With PBEsol on rescaled r²SCAN geometries (VASP), we obtain for Zn substituting for In at an intrinsic stacking fault (ISF) on (111) in InAs in F-43m (charge q = -1, vs. the same site in the bulk on the polar fault's lower-energy side) (remark: not checked against measurements; uncertain by about 0.005 eV from the potential step across the fault) an E_site at d = 0.4 Å from the fault center (cation-face side, hexagonal layer) of 0.044 eV and a relative energy of the site in a hexagonally stacked layer 3.1 Å from the fault centre towards the anion-terminated face of 0.022 eV. Calculations on Nb solute atom at an Sc lattice site, coherent TB on (111), in Al3Sc in Pm-3m (mirror-type twin boundary, with respect to the same species on its bulk site) with PBEsol on rescaled r²SCAN geometries (VASP) (remark: not checked against measurements; the reference site may not be converged) yield an E_site at d = 0.0 Å from the fault center (next to 12 Al) of 0.092 eV and an E_site at d = 2.3 Å from the fault center (next to 12 Al) of 0.000 eV.